Ag1 Ga1 S3 Zn1 in Cm, #8
functional: mBJ
remark: doubtful
harmonic average of the effective mass of holes over crystal directions: 1.485 m_e

YBrClI in P-1, -0.5% uniaxial strain along [010]
functional: DFT-LDA
harmonic average of the effective mass of holes over crystal directions: 3.620 m_e

C6N6O3 in P21, at 6 GPa
functional: rVV10
remark: doubtful
harmonic average of the effective mass of holes over crystal directions: 3.072 m_e

Na1 Nb1 S2 in P-6m2, #187, ε_biax = -3% in the (0001) plane
functional: GGA-PBEsol
harmonic average of the effective mass of holes over crystal directions: 0.584 m_e
E_strain: 21.17 meV atom⁻¹
average in-plane stress (tensile positive): -6.699 GPa